[HSE06] β-gallia, Pb-on-Ga substitution, 6-coordinate Ga site, mean Ga–O bond length 2.00 Å, spin-only moments 0 μB (charge +1) and 1 μB (charge 0) (remark: one charge is never the lowest (negative U); the host also self-traps holes; such barriers missed their lab check, and real ones can be far lower): height of the crossing point above the initial-state minimum in the configuration coordinate diagram, hole capture at q = 0 = 1.08 eV
[r2SCAN] tetragonal SrTiO3 in I4/mcm, Ir on Ti's site, net spin 1 μB at charge 0 and 0 μB at charge -1 (remark: the carrier changes its orbital on the way; depends on the cell's size; may include a distortion of the host itself; from an extrapolated curve; such barriers missed their lab check, and real ones can be far lower): height of the crossing point above the initial-state minimum in the configuration coordinate diagram, hole capture at q = -1 = 0.14 eV
[HSE06] α-quartz silicon(IV) oxide in P3221, #154, Li interstitial complexed with a C-on-O substitution, net magnetization 0 μB (q = +3), 1 μB (q = +2) (remark: the same atoms are lower as another defect; one charge is never the lowest (negative U); the pair isn't bound at some charges; an unsure charge correction; such barriers missed their lab check, and real ones can be far lower): height of the crossing point above the initial-state minimum in the configuration coordinate diagram, hole capture at q = +2 = 0.00 eV, Marcus barrier for hole capture in charge state +2 = 0.00 eV
[HISS] ZB gallium monoarsenide, Ga vacancy complexed with a Sn-on-Ga substitution, net magnetization 1 μB (q = -1), 0 μB (q = -2) (remark: from an extrapolated curve; such barriers missed their lab check, and real ones can be far lower): classical electron capture barrier at charge -1 from the configuration coordinate diagram = 0.29 eV
[HISS] ordered Hf0.5Zr0.5O2 in Pc, #7, H interstitial complexed with a W-on-Hf substitution, net magnetization 1 μB (q = +2), 2 μB (q = +1), metastable geometry for q = +1 (remark: the pair isn't bound at some charges; the host also self-traps holes; from an extrapolated curve; such barriers missed their lab check, and real ones can be far lower): height of the crossing point above the initial-state minimum in the configuration coordinate diagram, hole capture at q = +1 = 1.99 eV
[DD-r2SCAN] 2H-aluminium nitride, Al vacancy complexed with a Si-on-Al substitution, net magnetization 2 μB (q = +2), 3 μB (q = +1), metastable geometry for q = +2 (remark: may be a broken-symmetry spin state; the spin is unsure; the pair isn't bound at some charges; the carrier changes its orbital on the way; such barriers missed their lab check, and real ones can be far lower): height of the crossing point above the initial-state minimum in the configuration coordinate diagram, hole capture at q = +1 = 0.00 eV, Marcus barrier for hole capture in charge state +1 = 0.00 eV
[HSE06] wurtzite zinc monoxide, O vacancy complexed with a Ga-on-Zn substitution, net magnetization 0 μB (q = +3), 1 μB (q = +2), metastable geometry for q = +3 (remark: one charge is never the lowest (negative U); the pair isn't bound at some charges; from an extrapolated curve; such barriers missed their lab check, and real ones can be far lower): classical electron capture barrier at charge +3 from the configuration coordinate diagram = 0.02 eV, electron capture barrier from Marcus theory (initial charge state +3) = 0.01 eV, Marcus barrier for hole capture in charge state +2 = 0.00 eV
[HSE06] cubic yttrium(III) oxide, vanadium-on-Y substitution, 6-coordinate Y site, mean Y–O bond length 2.28 Å, spin-only moments 1 μB (charge +1) and 2 μB (charge 0) (remark: a real capture probably passes through an excited state; the host also self-traps holes; from an extrapolated curve; such barriers missed their lab check, and real ones can be far lower): height of the crossing point above the initial-state minimum in the configuration coordinate diagram, hole capture at q = 0 = 0.42 eV
[HISS] alpha-Al2O3 in R-3c, F on O's site next to a vacancy of O, net spin 0 μB at charge +3 and 1 μB at charge +2, in a metastable form at charge +2 (remark: the pair isn't bound at some charges; from an extrapolated curve; such barriers missed their lab check, and real ones can be far lower): classical electron capture barrier at charge +3 from the configuration coordinate diagram = 1.83 eV
[DD-r2SCAN] diamond cubic Si in Fd-3m, interstitial N next to interstitial O, net spin 1 μB at charge 0 and 0 μB at charge -1 (remark: one charge is never the lowest (negative U); such barriers missed their lab check, and real ones can be far lower): classical electron capture barrier at charge 0 from the configuration coordinate diagram = 0.01 eV, electron capture barrier from Marcus theory (initial charge state 0) = 0.01 eV, Marcus barrier for hole capture in charge state -1 = 0.87 eV
[HISS] HfO2 in Pca21, C on O's site, on the O site with 4 Hf neighbours at a mean 2.18 Å, net spin 0 μB at charge +6 and 1 μB at charge +5, in a metastable form at charge +5 (remark: it has rearranged away from the named sites; one charge is never the lowest (negative U); an unsure charge correction; a lower structure may be missing; from an extrapolated curve; such barriers missed their lab check, and real ones can be far lower): classical electron capture barrier at charge +6 from the configuration coordinate diagram = 0.25 eV
[DD-r2SCAN] monoclinic ZrO2 in P21/c, Ba on Zr's site, net spin 2 μB at charge +2 and 1 μB at charge +1 (remark: the same atoms are lower as another defect; the host also self-traps holes; from an extrapolated curve; such barriers missed their lab check, and real ones can be far lower): height of the crossing point above the initial-state minimum in the configuration coordinate diagram, hole capture at q = +1 = 0.02 eV, Marcus barrier for hole capture in charge state +1 = 0.03 eV
[HISS] wurtzite gallium mononitride, F interstitial complexed with a Li-on-Ga substitution, net magnetization 1 μB (q = -2), 0 μB (q = -3) (remark: the pair isn't bound at some charges; such barriers missed their lab check, and real ones can be far lower): classical electron capture barrier at charge -2 from the configuration coordinate diagram = 0.01 eV, electron capture barrier from Marcus theory (initial charge state -2) = 0.01 eV, Marcus barrier for hole capture in charge state -3 = 0.67 eV
[HSE06] rutile GeO2 in P42/mnm, Zn on Ge's site, net spin 1 μB at charge -1 and 0 μB at charge -2 (remark: such barriers missed their lab check, and real ones can be far lower): classical electron capture barrier at charge -1 from the configuration coordinate diagram = 1.23 eV, electron capture barrier from Marcus theory (initial charge state -1) = 1.49 eV, Marcus barrier for hole capture in charge state -2 = 0.03 eV
[DD-r2SCAN] anatase titanium(IV) oxide, Mg-on-Ti substitution, net magnetization 1 μB (q = +1), 0 μB (q = 0) (remark: the same atoms are lower as another defect; the host also self-traps holes; from an extrapolated curve; such barriers missed their lab check, and real ones can be far lower): height of the crossing point above the initial-state minimum in the configuration coordinate diagram, hole capture at q = 0 = 0.02 eV, Marcus barrier for hole capture in charge state 0 = 0.03 eV
[r2SCAN] CuAu-I ordered In0.5Ga0.5As in P-4m2, #115, Ta-on-Ga substitution, net magnetization 0 μB (q = +2), 1 μB (q = +1) (remark: such barriers missed their lab check, and real ones can be far lower): classical electron capture barrier at charge +2 from the configuration coordinate diagram = 0.07 eV, electron capture barrier from Marcus theory (initial charge state +2) = 0.07 eV, height of the crossing point above the initial-state minimum in the configuration coordinate diagram, hole capture at q = +1 = 0.02 eV, Marcus barrier for hole capture in charge state +1 = 0.02 eV
[HSE06] 4H-SiC in P63mc, As on Si's site next to interstitial H, on the quasi-cubic site of Si, net spin 0 μB at charge +2 and 1 μB at charge +1, in a metastable form at charge +2 (remark: one charge is never the lowest (negative U); the pair isn't bound at some charges; the carrier changes its orbital on the way; one vibration describes it poorly; such barriers missed their lab check, and real ones can be far lower): height of the crossing point above the initial-state minimum in the configuration coordinate diagram, hole capture at q = +1 = 0.19 eV
[DD-r2SCAN] InGaZnO4 (indium gallium zinc oxide) in P2/m, #10, Ga vacancy complexed with a Zn-on-Ga antisite defect, ordered cations, spin moment of 4 μB in the +2 charge state and 3 μB in the +1 charge state (remark: the same atoms are lower as another defect; the carrier changes its orbital on the way; from an extrapolated curve; such barriers missed their lab check, and real ones can be far lower): classical electron capture barrier at charge +2 from the configuration coordinate diagram = 0.74 eV, height of the crossing point above the initial-state minimum in the configuration coordinate diagram, hole capture at q = +1 = 0.01 eV
[r2SCAN] zinc-blende aluminium arsenide, H interstitial, net magnetization 1 μB (q = 0), 0 μB (q = -1) (remark: one charge is never the lowest (negative U); from an extrapolated curve; such barriers missed their lab check, and real ones can be far lower): classical electron capture barrier at charge 0 from the configuration coordinate diagram = 0.13 eV, electron capture barrier from Marcus theory (initial charge state 0) = 0.19 eV, height of the crossing point above the initial-state minimum in the configuration coordinate diagram, hole capture at q = -1 = 0.05 eV, Marcus barrier for hole capture in charge state -1 = 0.07 eV
[DD-r2SCAN] bixbyite indium sesquioxide in Ia-3, #206, In vacancy complexed with a N-on-O substitution, In site in a shell of 6 O, mean radius 2.19 Å, charge states +1 and 0 with net moments of 1 μB and 2 μB respectively, the +1 state being metastable (remark: one charge is never the lowest (negative U); from an extrapolated curve; such barriers missed their lab check, and real ones can be far lower): classical electron capture barrier at charge +1 from the configuration coordinate diagram = 0.01 eV, electron capture barrier from Marcus theory (initial charge state +1) = 0.01 eV
[r2SCAN] BN (boron nitride) in F-43m, #216, N vacancy, net magnetization 0 μB (q = +3), 1 μB (q = +2) (remark: one charge would lose its carrier to a band; such barriers missed their lab check, and real ones can be far lower): height of the crossing point above the initial-state minimum in the configuration coordinate diagram, hole capture at q = +2 = 0.31 eV, Marcus barrier for hole capture in charge state +2 = 0.30 eV
[r2SCAN] ceria (CeO2) in Fm-3m, Sc on Ce's site, net spin 2 μB at charge +1 and 1 μB at charge 0 (remark: the same atoms are lower as another defect; the carrier changes its orbital on the way; from an extrapolated curve; such barriers missed their lab check, and real ones can be far lower): classical electron capture barrier at charge +1 from the configuration coordinate diagram = 0.30 eV, electron capture barrier from Marcus theory (initial charge state +1) = 0.44 eV, height of the crossing point above the initial-state minimum in the configuration coordinate diagram, hole capture at q = 0 = 0.11 eV, Marcus barrier for hole capture in charge state 0 = 0.13 eV
[DD-r2SCAN] beta-trisilicon tetranitride, Tc-on-Si substitution, net magnetization 0 μB (q = -3), 1 μB (q = -4), metastable geometry for q = -4 (remark: one charge is never the lowest (negative U); an unsure charge correction; such barriers missed their lab check, and real ones can be far lower): classical electron capture barrier at charge -3 from the configuration coordinate diagram = 0.05 eV, electron capture barrier from Marcus theory (initial charge state -3) = 0.05 eV
[DD-r2SCAN] rhombohedral perovskite lanthanum aluminum oxide, N-on-O substitution, net magnetization 1 μB (q = +4), 0 μB (q = +3) (remark: it has rearranged away from the named sites; from an extrapolated curve; such barriers missed their lab check, and real ones can be far lower): classical electron capture barrier at charge +4 from the configuration coordinate diagram = 2.47 eV